At the DFT (PBEsol) level, Cd2Pb3SnS6 (P3m1) shows a lattice constant a of 4.037 Å, a lattice constant c of 19.78 Å, a density of 6.883 g/cm³ and a mean distance to the nearest neighbour of 2.839 Å.

At the LAK level, MgHg5SeTe5 (P3m1) (-2.25% strain along the [1-100] axis, no transverse cell relaxation) shows a calculated band gap of 0.0 eV.

At the PBEsol+D3(BJ) level, AgZn5 (P-62m) (remark: doubtful: it includes the strain energy of another functional's geometry) shows an energy of formation of 0.0 eV/atom.

According to DFT (PBEsol), YCrGa5 (P4/mmm) (ferromagnetic (001) sheets with alternating magnetization) has a net moment of 0.0 μB/atom.

At the DFT (PBEsol) level, Ba2Ca4TiO8 (I4/mmm) (lattice parameters set to Ba2Sr4TiO8 values) shows a calculated smallest direct gap of 2.632 eV.

According to PET-OMAD-S (machine-learned potential), AgZnAlSe3 (Cc) has a shear modulus (Hill average) of 20.92 GPa, a Young's modulus (Hill average) of 56.15 GPa, a highest zone-centre vibration of the computed cell of 369.5 cm⁻¹, an energy relative to the Cm order with 71% unlike pairs of -1.058 meV/atom, a Poisson's ratio (Hill average) of 0.342 and a longitudinal speed of sound in a polycrystal of 4.119 km/s.

At the SevenNet-0 (machine-learned potential) level, PbSnHgSe3 (P21/m) (remark: without LO-TO splitting) shows a top optical phonon of 159 cm-1.

At the DFT (PBEsol) level, CaLa2GeO6 (R-3) shows a lowest optical phonon at the zone centre (negative if imaginary) of 92.15 cm⁻¹, a mean electronic relative permittivity of 4.687, a long-wavelength refractive index (mean over directions) of 2.165 and a birefringence (extraordinary less ordinary index) of -0.072.